formula, case, functional, remark, result
single boron solute atom on a substitutional site 0.7 Å below the (10-10) surface of ruthenium, -, r2SCAN+rVV10 on rescaled rev-vdW-DF2 geometries, the same calculation in rev-vdW-DF2 missed its lab check on pure metals, "substitution energy of B for Ru (B referenced to gas-phase BH3 minus 3/2 H2, Ru to solid Ru) -0.23 eV; seg. energy (ref. like site at depth 4.6 Å, negative favors this site) -1.28 eV"
Br in place of one Ta atom 4.2 Å below the Si-terminated TaSi2(10-12) surface, Br relaxes off the site, rev-vdW-DF2, this method missed its lab check on pure metals; a host atom moved far off its site, "E_sub (Br from HBr(g) − ½H2(g), Ta to Ta(s)) 5.57 eV"
single O-for-Ta substitution 3.3 Å deep in the N-terminated ε-TaN(10-11) slab, relaxed O position: off-site, BEEF-vdW on rescaled rev-vdW-DF2 geometries, "the same calculation in rev-vdW-DF2 missed its lab check on pure metals; metastable, as the impurity lies over 1 eV lower away from the site", formation energy of substitutional O on the Ta site relative to H2O(g) − H2(g) and Ta(s) 4.02 eV
substitutional N at the Al site 4.9 Å below the Al/Sc-terminated Al3Sc(111) surface, relaxed N position: off-site, r2SCAN+rVV10 on rescaled rev-vdW-DF2 geometries, the same calculation in rev-vdW-DF2 missed its lab check on pure metals, "substitution energy of N for Al (N referenced to gas-phase NH3 minus 3/2 H2, Al to solid Al) 1.01 eV"
Br in place of one Co atom in the top plane of the ferromagnetic Co(0001) surface, Br relaxes off the site, r2SCAN+rVV10 on rescaled rev-vdW-DF2 geometries, the same calculation in rev-vdW-DF2 missed its lab check on pure metals, "ΔE_sub for μ(Br) = E(HBr gas) − ½ E(H2 gas) and μ(Co) = E(FM solid Co) -0.80 eV; seg. energy (ref. like site at depth 4.0 Å, negative favors this site) -4.22 eV"
single hydrogen solute atom on a substitutional site 2.2 Å below the (110) surface of tungsten, "H sits at the side of the vacancy, whose formation is included", r2SCAN+rVV10 on rescaled rev-vdW-DF2 geometries, the same calculation in rev-vdW-DF2 missed its lab check on pure metals, "substitution energy (H taken from gaseous ½ H2, W returned to solid W) 3.13 eV; seg. energy (ref. like site at depth 4.4 Å, negative favors this site) -0.15 eV"
substitutional Ga at a lattice site 4.0 Å below the stepped Mo(321) surface, -, rev-vdW-DF2, this method missed its lab check on pure metals, "substitution energy of Ga for Mo (Ga referenced to gas-phase GaH3 minus 3/2 H2, Mo to solid Mo) -1.52 eV"
one O dopant at a first-layer Rh lattice site of the Rh(100) slab, relaxed O position: off-site, BEEF-vdW on rescaled rev-vdW-DF2 geometries, the same calculation in rev-vdW-DF2 missed its lab check on pure metals, "formation energy of substitutional O on the Rh site relative to H2O(g) − H2(g) and Rh(s) 0.89 eV; seg. energy (ref. like site at depth 3.7 Å, negative favors this site) -2.83 eV"
substitutional N at the Al site 4.2 Å below the Al/Ru-terminated RuAl(110) surface, relaxed N position: off-site, RPBE on rescaled rev-vdW-DF2 geometries, the same calculation in rev-vdW-DF2 missed its lab check on pure metals, "substitution energy of N for Al (N referenced to gas-phase NH3 minus 3/2 H2, Al to solid Al) 4.84 eV"
Ru in place of one Si atom 4.5 Å below the Si-terminated CoSi2(111) surface, -, rev-vdW-DF2, this method missed its lab check on pure metals; the thin clean slab is slightly more stable with its upper planes slid, "formation energy of substitutional Ru on the Si site (referenced to the elemental solids) 0.37 eV; seg. energy (ref. like site at depth 6.1 Å, negative favors this site) -0.01 eV"
Sb substituting for one Al atom at a depth of 2.7 Å in Al-terminated γ-TiAl(110), indices given with respect to the four-atom unit cell, RPBE on rescaled rev-vdW-DF2 geometries, the same calculation in rev-vdW-DF2 missed its lab check on pure metals, "substitution energy of Sb for Al (Sb referenced to gas-phase SbH3 minus 3/2 H2, Al to solid Al) -0.61 eV; seg. energy (ref. like site at depth 5.5 Å, negative favors this site) 0.01 eV"
single sulfur solute atom on a substitutional site 4.5 Å below the (111) surface of palladium, -, RPBE on rescaled rev-vdW-DF2 geometries, the same calculation in rev-vdW-DF2 missed its lab check on pure metals, formation energy of substitutional S on the Pd site relative to H2S(g) − H2(g) and Pd(s) 0.45 eV
Si-terminated PtSi(011) surface with one Si atom at 3.1 Å depth replaced by Ru, indexed with b < a < c, BEEF-vdW on rescaled rev-vdW-DF2 geometries, the same calculation in rev-vdW-DF2 missed its lab check on pure metals, "formation energy of substitutional Ru on the Si site (referenced to the elemental solids) 2.10 eV; seg. energy (ref. like site at depth 5.1 Å, negative favors this site) -0.21 eV"
Ru in place of one Ni atom 0.7 Å below the Ni-terminated δ-Ni2Si(100) surface, axes b < a < c, r2SCAN+rVV10 on rescaled rev-vdW-DF2 geometries, the same calculation in rev-vdW-DF2 missed its lab check on pure metals; the clean slab may be magnetic, "formation energy of substitutional Ru on the Ni site, referenced to solid Ru and ferromagnetic solid Ni 0.78 eV"
single W-for-Mo substitution 2.3 Å deep in the Mo/Si-terminated (110) slab of tetragonal MoSi2, -, RPBE on rescaled rev-vdW-DF2 geometries, the same calculation in rev-vdW-DF2 missed its lab check on pure metals, "formation energy of substitutional W on the Mo site (referenced to the elemental solids) 0.47 eV; seg. energy (ref. like site at depth 4.6 Å, negative favors this site) 0.02 eV"
MnP-type RhSi(011) slab with one I-for-Si substitution 4.2 Å from its Si-terminated surface, indexed with b < a < c, rev-vdW-DF2, "this method missed its lab check on pure metals; a whole plane shifted sideways, so it may depend on the slab's size", "E_sub (I from HI(g) − ½H2(g), Si to Si(s)) 2.78 eV"